TiAl2 (space group I4/mmm, tetragonal) by r2SCAN -> mean density of states in a window of roughly ±0.2 eV centred on EF 0.473 states/eV per atom, mean magnitude of the group velocity on the Fermi surface 4.824 10⁵ m/s, direction-averaged ωp 4.953 eV, ab-plane unscreened plasma frequency 5.240 eV, free-carrier plasma energy in the c direction 4.323 eV, (ρλ)_avg over directions 12.61 10⁻¹⁶ Ω m²